DFT results

TlTa(PO4)2 (P-3m1) by r²SCAN shifted to the HSE06 gap => onset of direct absorption at 1 per μm 4.95 eV, calculated onset above band gap 0.40 eV, onset of direct absorption at 10 per μm 5.17 eV, direct absorption at 589 nm 0.00 per μm, efficiency of an ideal solar cell 0.5 μm thick by direct absorption 0.0 %
calcite-type gallium borate (R3̄c) by r²SCAN shifted to the HSE06 gap => onset of direct absorption at 1 per μm 6.28 eV, calculated onset above band gap 0.02 eV, onset of direct absorption at 10 per μm 8.04 eV, direct absorption at 589 nm 0.00 per μm, efficiency of an ideal solar cell 0.5 μm thick by direct absorption 0.0 %
Am₃Cr₄LaO₁₂ (Pm) by r²SCAN+U shifted to the HSE06 gap => onset of direct absorption at 1 per μm 2.85 eV, calculated onset above band gap 0.04 eV, onset of direct absorption at 10 per μm 3.07 eV, direct absorption at 589 nm 0.00 per μm, efficiency of an ideal solar cell 0.5 μm thick by direct absorption 6.5 %
C₁₁H₁₄ClNO₃S (P1̄) by r²SCAN+rVV10 shifted to the HSE06 gap => onset of direct absorption at 1 per μm 5.03 eV, calculated onset above band gap 0.10 eV, onset of direct absorption at 10 per μm 5.21 eV, direct absorption at 589 nm 0.00 per μm, efficiency of an ideal solar cell 0.5 μm thick by direct absorption 0.0 %
TiCl₄·5H₂O (C2/c) by r²SCAN+rVV10 shifted to the HSE06 gap => onset of direct absorption at 1 per μm 3.90 eV, calculated onset above band gap 0.09 eV, onset of direct absorption at 10 per μm 4.02 eV, direct absorption at 589 nm 0.00 per μm, efficiency of an ideal solar cell 0.5 μm thick by direct absorption 0.1 %
Ca₆Se₅S (C2/m) by r²SCAN+rVV10 shifted to the HSE06 gap => onset of direct absorption at 1 per μm 3.92 eV, calculated onset above band gap 0.92 eV, onset of direct absorption at 10 per μm 4.07 eV, direct absorption at 589 nm 0.00 per μm, efficiency of an ideal solar cell 0.5 μm thick by direct absorption 0.1 %
BaLaFeO4 (Pnma) by r²SCAN+U shifted to the HSE06 gap => onset of direct absorption at 1 per μm 3.64 eV, calculated onset above band gap 0.11 eV, onset of direct absorption at 10 per μm 4.49 eV, direct absorption at 589 nm 0.00 per μm, efficiency of an ideal solar cell 0.5 μm thick by direct absorption 0.7 %
RhRbAs₂O₇ (P1̄) by r²SCAN shifted to the HSE06 gap => onset of direct absorption at 1 per μm 3.57 eV, calculated onset above band gap 0.23 eV, onset of direct absorption at 10 per μm 3.87 eV, direct absorption at 589 nm 0.00 per μm, efficiency of an ideal solar cell 0.5 μm thick by direct absorption 1.0 %